Computed values

(101)-oriented alpha-cristobalite SiO2 with 4.9 Q3 Si-OH surface sites per nm², band of the rock of CH3 bonded to N (mixed with the antisymmetric N-C stretch of CH3 bonded to N; bend of OH bonded to Si; the 3rd highest in wavenumber of 3 such; one mode per cell) at the reacting site before the step O-Mo(NMe2)3* → O-MoH(NMe2)2* + MeN=CH2 (earlier: Mo(NMe2)4 binds at O-H and loses NMe2 as HNMe2), 1.6 nm² supercell; r2SCAN+rVV10 (remark: not checked against measurements); IR intensity per cell with the field normal to the surface: 2.4 km/mol